First-principles data

crystal  space group  case  theory  theoretical largest energy gap near the Fermi level [eV]  theoretical HOMO-LUMO gap [eV]
MgPd3O6  Cmmm, no. 65  Ir_Pd center (6-fold site), 1/12 substitution  DFT-r2SCAN  0.284  0.284
MnBiAsO5  P-1  Cr substituting for Mn, 1 in 4  DFT-r2SCAN  1.119  0.579